DFT results

Task: estimate the DFT (r2SCAN) result for ZnO (P63mc) with As on 2.78% of the Zn sites (1.2×10²¹ cm⁻³) (periodic array of neutral dopants, at the undoped r2SCAN lattice, site symmetry m) (remark: not checked against measurements; another form is close in energy, and other methods may prefer it).
Answer: lattice strain parallel to c on releasing the cell constraint 0.245 %, stress-free strain perpendicular to c 0.342 %, (Δa/a)/N<sub>dopant</sub> 2.63 Å³ and calculated ΔE<sub>g</sub> from dopant-induced strain only -0.013 eV